First-principles data

crystal & symmetry & system & theory & result \\
\hline
MnV$_{4}$Co$_{2}$Pd & I4/mmm & at the lattice parameters of MnFe$_{4}$Co$_{2}$Pd & DFT-PBEsol & net magnetization 0.56 Bohr magnetons per atom \\
Ni2AgSn & Ama2 & at 6 GPa & DFT-r2SCAN & mean atomic volume 14.0 Å3/atom \\